First-principles data

At the r²SCAN level, MgPtGa3 (100) (space group I4mm) (3.8 Å thick film) shows an E_surf of 0.94 J/m².

According to r²SCAN, TaNb2WCo8 (space group P3m1) has a density of states within about 0.4 eV of the Fermi energy of 1.405 states/eV per atom.

At the PBEsol+SOC level, a (001) film of YS (about 11 Å thick, with Lu for the outermost Y) shows a WF of 2.54 eV.

According to r2SCAN+D3(BJ), a neutral N vacancy (site 4 of 8) in Y3Sc2In3N8 (space group Cm) (32-atom cell) has a computed width of the largest electronic gap close to E_F of 0.715 eV and a computed HOMO-LUMO energy gap ΔE_HL of 0.000 eV.

According to HSE, Ti3Ni3GeSi2 (space group P-62m) has a density of states within about 0.2 eV of the Fermi energy of 0.369 states/eV per atom.

At the r²SCAN level, Na2RhF6 (space group P-31m) shows a largest local magnetic moment (spin contribution) of 0.738 Bohr magnetons.

According to HSE06+D3(BJ), a 2D form of Zr3S2Se4 (space group C2/m) (3 layers thick) has a computed band gap of 1.20 eV.

At the r2SCAN+D3(BJ) level, Cl substituting for Se (site 1 of 2) in 3R-NbSe2 (space group R3m) (1 in 32) (remark: doubtful: the cells may differ in a second way, such as a distortion that only some of them made, so their differences needn't come from the stated change) shows a density of states within about 0.4 eV of the Fermi energy of 0.612 states/eV per atom.